Calculated properties

Na3Cr2PaSe6 [C2/m, No. 12] was studied in r²SCAN, where its mean Bader basin volume (Na) equals 9.5 Å³, its mean Bader basin volume (Cr) equals 12.2 Å³, its mean Bader basin volume (Pa) equals 20.1 Å³ and its mean Bader basin volume (Se) equals 33.8 Å³.
Within r2SCAN+rVV10, La5YAs6 [C2/m] is found to have a shear modulus of 46.1 GPa, a Young's modulus of 114 GPa, a Poisson ratio of 0.24, a density of 5.96 g/cm³, a hydrostatic bulk modulus of 73.2 GPa and a universal anisotropy index of 0.73.
Within r2SCAN+rVV10, Na2Sc2USe6 [C2/m, No. 12] is found to have a hole mass (along b) of 3.2 m_e, a hole mass (along a) of 4.1 m_e and a hole mass (normal to the ab plane) of 39 m_e.
Ca2Ir3Al9 [Cmcm, No. 63] was studied in r²SCAN, where its states at the Fermi level per eV per atom of its element (Ca 3d) equals 0.38, its states at the Fermi level per eV per atom of its element (Ir 5d) equals 0.28 and its states at the Fermi level per eV per atom of its element (Al 3p) equals 0.26.
Ba3Co2Sn7 [Cmmm, No. 65] was studied in r²SCAN, where its states at the Fermi level per eV per atom of its element (Ba 5d) equals 0.37, its states at the Fermi level per eV per atom of its element (Co 3d) equals 1.06, its states at the Fermi level per eV per atom of its element (Sn 5s) equals 0.058 and its states at the Fermi level per eV per atom of its element (Sn 5p) equals 0.45.
Within r2SCAN+U, NiSeO4 [Pmn21, No. 31] is found to have an electrons per atom (filled shells, Ni 3d) of 8.2, a band centre from the valence band top (filled shells, Ni 3d) of -2.42 eV, an electrons per atom (filled shells, Se 4p) of 1.4, a band centre from the valence band top (filled shells, Se 4p) of -5.73 eV, an electrons per atom (filled shells, O 2p) of 4.9 and a band centre from the valence band top (filled shells, O 2p) of -2.70 eV.
Within r2SCAN+rVV10, BaAg2SnTeSe3 [P1] is found to have an electron mass (at 4° from [10−1]) of 0.39 m_e, an electron mass (at 11° from [111]) of 0.45 m_e and an electron mass (along [1−11]) of 0.59 m_e.
SrNiZn3 [Pm-3m, No. 221] was studied in r²SCAN, where its states at the Fermi level equals 0.33 per eV per atom.